Simulation summary

1. InN2Sc in P3m1, No. 156, at a pressure of 12 GPa: r²SCAN lowest q = 0 optical phonon frequency ν_opt (minus sign if imaginary) 176.3 1/cm, κ_l,avg (300 K) 47.87 W m⁻¹ K⁻¹, κ_L (⊥ c, 300 K) 41.03 W m⁻¹ K⁻¹, κ_ph ∥ c at 300 K 61.53 W m⁻¹ K⁻¹, average lattice thermal conductivity of the isotopically pure crystal at 300 K 47.98 W m⁻¹ K⁻¹
2. Bi4CdGa4Te in R3m, No. 160, biaxially strained by -1.5% in the (11-20) plane: GGA-PBEsol lowest q = 0 optical phonon frequency ν_opt (minus sign if imaginary) 20.05 1/cm